First-principles data

Crystal	Symmetry	System	Functional	Ionisation energy [eV]	measured
Sb6 Se1 Te8	-	ultrathin sheet	LAK	4.96	-
As2 Ge1	-	ultrathin sheet	hybrid DFT (HSE06)	5.62	-
Se1 Zn1	Pmmn	(010) surface, 12.3 Å film	hybrid DFT (HSE06)	6.23	Se1 Zn1 (F-43m): ionisation energy 6.82 eV (vacuum-cleaved surface)
Cd5SSe4	Immm	(100) surface, 7.9 Å film	DFT (PBEsol)	5.06	-